{"compound": "Ca₂Ni₂Ge₃", "space_group": "Cmcm, #63", "method": "DFT (r2SCAN)", "mean Bader basin volume (Ca) [Å³]": 12.9, "mean Bader basin volume (Ni) [Å³]": 15.4, "mean Bader basin volume (Ge) [Å³]": 22.8}
{"compound": "TiFe₃Rh₄", "space_group": "P4/mmm, #123", "method": "DFT (r2SCAN)", "mean Bader basin volume (Ti) [Å³]": 8.9, "mean Bader basin volume (Fe) [Å³]": 10.6, "mean Bader basin volume (Rh) [Å³]": 17.2}
{"compound": "C16H28Cu4I4N4O2S2", "space_group": "P-1", "method": "r2SCAN+rVV10", "mean Bader basin volume (I) [Å³]": 46.7}
{"compound": "HfTi4Rh", "space_group": "C2/m", "method": "DFT (r2SCAN)", "mean Bader basin volume (Hf) [Å³]": 18.3, "mean Bader basin volume (Ti) [Å³]": 14.4, "mean Bader basin volume (Rh) [Å³]": 27.0}
{"compound": "Tl2PtCl6", "space_group": "Fm-3m", "method": "r2SCAN+rVV10", "mean Bader basin volume (Tl) [Å³]": 28.9, "mean Bader basin volume (Pt) [Å³]": 14.0, "mean Bader basin volume (Cl) [Å³]": 26.0}
{"compound": "LiSrTeBr", "space_group": "R-3m", "method": "r2SCAN+rVV10", "mean Bader basin volume (Li) [Å³]": 4.1, "mean Bader basin volume (Sr) [Å³]": 20.1, "mean Bader basin volume (Te) [Å³]": 56.8, "mean Bader basin volume (Br) [Å³]": 42.2}
{"compound": "CoNiZnSn", "space_group": "F4̄3m, #216", "method": "DFT (r2SCAN)", "mean Bader basin volume (Co) [Å³]": 12.7, "mean Bader basin volume (Ni) [Å³]": 13.0, "mean Bader basin volume (Zn) [Å³]": 11.8, "mean Bader basin volume (Sn) [Å³]": 16.7}
{"compound": "Sc₂NiPd", "space_group": "Fm3̄m, #225", "method": "DFT (r2SCAN)", "mean Bader basin volume (Sc) [Å³]": 10.9, "mean Bader basin volume (Ni) [Å³]": 20.6, "mean Bader basin volume (Pd) [Å³]": 24.9}
{"compound": "SnAs₂Te₄", "space_group": "R3̄m, #166", "method": "r2SCAN+rVV10", "mean Bader basin volume (Sn) [Å³]": 24.3, "mean Bader basin volume (As) [Å³]": 21.2, "mean Bader basin volume (Te) [Å³]": 34.2}
{"compound": "Ca₂MgPd₃As₄", "space_group": "P4̄m2, #115", "method": "DFT (r2SCAN)", "mean Bader basin volume (Ca) [Å³]": 14.3, "mean Bader basin volume (Mg) [Å³]": 6.1, "mean Bader basin volume (Pd) [Å³]": 21.6, "mean Bader basin volume (As) [Å³]": 24.1}
{"compound": "Li₃AgSe₂", "space_group": "Ibam, #72", "method": "DFT (r2SCAN)", "mean Bader basin volume (Li) [Å³]": 3.9, "mean Bader basin volume (Ag) [Å³]": 25.8, "mean Bader basin volume (Se) [Å³]": 40.6}
{"compound": "Sr₂YGaCr₂O₇", "space_group": "Ima2, #46", "method": "r2SCAN+U", "mean Bader basin volume (Sr) [Å³]": 16.6, "mean Bader basin volume (Y) [Å³]": 12.2, "mean Bader basin volume (Ga) [Å³]": 9.7, "mean Bader basin volume (Cr) [Å³]": 10.4, "mean Bader basin volume (O) [Å³]": 13.9}
{"compound": "Cu4(PO4)3", "space_group": "C2/c", "method": "DFT (r2SCAN)", "mean Bader basin volume (Cu) [Å³]": 9.5, "mean Bader basin volume (P) [Å³]": 2.8, "mean Bader basin volume (O) [Å³]": 13.5}
{"compound": "La6RuSe5", "space_group": "C2/m", "method": "r2SCAN+rVV10", "mean Bader basin volume (La) [Å³]": 23.3, "mean Bader basin volume (Ru) [Å³]": 33.4, "mean Bader basin volume (Se) [Å³]": 33.3}
{"compound": "La₃AgMn₄O₁₂", "space_group": "P2, #3", "method": "r2SCAN+U", "mean Bader basin volume (Ag) [Å³]": 16.7, "mean Bader basin volume (La) [Å³]": 16.9, "mean Bader basin volume (Mn) [Å³]": 6.9, "mean Bader basin volume (O) [Å³]": 11.2}
{"compound": "LiTl₃Zr₂S₆", "space_group": "C2/m, #12", "method": "DFT (r2SCAN)", "mean Bader basin volume (Li) [Å³]": 4.0, "mean Bader basin volume (Tl) [Å³]": 27.8, "mean Bader basin volume (Zr) [Å³]": 12.6, "mean Bader basin volume (S) [Å³]": 28.2}
{"compound": "C₁₁H₉ClO₄", "space_group": "P2₁, #4", "method": "r2SCAN+rVV10", "mean Bader basin volume (C) [Å³]": 8.8, "mean Bader basin volume (H) [Å³]": 5.9, "mean Bader basin volume (O) [Å³]": 14.9, "mean Bader basin volume (Cl) [Å³]": 26.3}
{"compound": "Ba3MnSb2O9", "space_group": "C2/c", "method": "r2SCAN+U", "mean Bader basin volume (Ba) [Å³]": 23.1, "mean Bader basin volume (Mn) [Å³]": 9.3, "mean Bader basin volume (Sb) [Å³]": 9.0, "mean Bader basin volume (O) [Å³]": 13.9}
{"compound": "Ca₆Pd₅Cu", "space_group": "Immm, #71", "method": "DFT (r2SCAN)", "mean Bader basin volume (Ca) [Å³]": 13.7, "mean Bader basin volume (Pd) [Å³]": 30.2, "mean Bader basin volume (Cu) [Å³]": 26.1}
{"compound": "Cs₃Hg₂SnBr₉", "space_group": "P3̄m1, #164", "method": "r2SCAN+rVV10", "mean Bader basin volume (Cs) [Å³]": 40.9, "mean Bader basin volume (Hg) [Å³]": 21.0, "mean Bader basin volume (Sn) [Å³]": 20.1, "mean Bader basin volume (Br) [Å³]": 38.1}
{"compound": "Ca₄PdPt", "space_group": "C2/c, #15", "method": "DFT (r2SCAN)", "mean Bader basin volume (Ca) [Å³]": 17.9, "mean Bader basin volume (Pd) [Å³]": 41.4, "mean Bader basin volume (Pt) [Å³]": 55.1}
{"compound": "RbTbIn₂I₆", "space_group": "R3, #146", "method": "r2SCAN+rVV10", "mean Bader basin volume (Rb) [Å³]": 29.5, "mean Bader basin volume (Tb) [Å³]": 18.0, "mean Bader basin volume (In) [Å³]": 33.4, "mean Bader basin volume (I) [Å³]": 53.9}
{"compound": "Sc2MgGa", "space_group": "Fm-3m", "method": "DFT (r2SCAN)", "mean Bader basin volume (Sc) [Å³]": 14.3, "mean Bader basin volume (Mg) [Å³]": 12.3, "mean Bader basin volume (Ga) [Å³]": 39.9}
{"compound": "Sr₂PbCdCl₈", "space_group": "P2/m, #10", "method": "r2SCAN+rVV10", "mean Bader basin volume (Sr) [Å³]": 18.8, "mean Bader basin volume (Pb) [Å³]": 24.7, "mean Bader basin volume (Cd) [Å³]": 16.2, "mean Bader basin volume (Cl) [Å³]": 34.1}